Simulation summary

At the r²SCAN level, LaRh2Al3 in Cmcm shows a total magnetic moment per atom of 0.00 Bohr magnetons per atom.

According to r2SCAN+rVV10, YScCl6 in R3 has a mass density of 2.60 g/cm3, a signed distance to the hull of all other phases (positive above) of 12 meV per atom and a cohesive energy of the solid of 4.64 eV/atom.

According to r²SCAN, beta-platinum dioxide in Pnnm has a calculated minimum direct band gap of 1.09 eV.

According to GGA-PBEsol, phosphorus pentachloride in P-43m (compare: elements) has a V_PBEsol of 29.51 A^3/atom and a formation energy calculated with the PBEsol functional of -0.682 eV/atom. As measured, PCl5 (P4/n) has a formation enthalpy of -443 kJ/mol (298 K).

At the r²SCAN level, Pd3Pt3In2Ge in P-62m shows a formation energy of -0.46 eV/atom.

According to r2SCAN+U, FeZrCl6 in P312 (remark: the magnetic order is undecided) has a maximum atomic magnetic moment μ_max of 3.62 μ_B, a net magnetization of 0.22 T and an energetic preference for ferromagnetism over the lowest-lying alternative ordering of 0.0 meV per magnetic atom.

According to r²SCAN, Gd2YH4 in R-3m has a total magnetic moment per atom of 0.00 Bohr magnetons per atom.

According to GGA-PBE, Ta5Sb4 in I4/m has a mass density of 12.07 g/cm3, a signed distance to the hull of all other phases (positive above) of -45 meV per atom, a cohesive energy of the solid of 5.88 eV/atom and a total density of states (TDOS) at E_F of 0.42 per eV per atom.

At the HSE06 (with PBE's spin-orbit coupling added) level, LiPbBr3 in R3c (gap: HSE06, wavelength: 589, thickness: 500) shows a calculated difference between the minimum direct and fundamental band gaps including spin–orbit coupling of 0.07 eV.

According to HSE, Ba3(CN2)2Te in P-3m1 has a calculated minimum direct band gap of 2.39 eV.

According to r²SCAN, CsCuO2 in Cmcm has a B_0 of 35 GPa.

According to r²SCAN, Tl2CdSnS4 in I-42m has a total magnetic moment per atom of 0.00 Bohr magnetons per atom.

According to r2SCAN+U, NaV2F6 in Pc has a V/N of 13.1 A^3/atom.

According to r²SCAN, NpCo2Al in Fm-3m has a V/N of 15.3 A^3/atom.

At the r2SCAN+rVV10 level, Na2PdBr6 in I4/m shows a formation energy of -0.89 eV/atom.

At the GGA-PBE level, Rh2ZrGa in I4/mmm shows a formation energy of -0.88 eV/atom.

According to GGA-PBE, Rb2Li2SiS4 in C222 has a formation energy of -1.23 eV/atom.

At the r²SCAN level, scheelite-type RbOsO4 shows a mass density of 4.98 g/cm3.

At the r2SCAN+rVV10 level, Li4Cu2S3 in Cmcm shows a mass density of 2.89 g/cm3, a signed distance to the hull of all other phases (positive above) of 29 meV per atom and a cohesive energy of the solid of 3.72 eV/atom.

According to r2SCAN+rVV10, hexagonal Gd2O2S in P-3m1 has a mass density of 7.41 g/cm3, a signed distance to the hull of all other phases (positive above) of -126 meV per atom and a cohesive energy of the solid of 6.95 eV/atom. When it is measured, the density is 7.3 g/cm³ (Tb-activated phosphor).

At the r2SCAN+U level, Ca4Mn3O9 in Imm2 shows a maximum atomic magnetic moment μ_max of 4.04 μ_B, a net magnetization of 0.00 T and an energetic preference for ferromagnetism over the lowest-lying alternative ordering of -104 meV per magnetic atom.

According to r2SCAN+rVV10, RbFeVO4 in I-4 has a formation energy of -2.20 eV/atom.

At the r2SCANh level, HfTiO4 in C2/c shows a calculated band gap E_g of 4.52 eV. When HfTiO4 (orthorhombic, Pbcn) is measured, the optical gap is 3.42 eV (film, as deposited, indirect allowed transition, XPS Hf:Ti 0.48:0.52, optical absorption).

According to r²SCAN, Tl2AgFeF6 in Fm-3m has a formation energy of -2.10 eV/atom.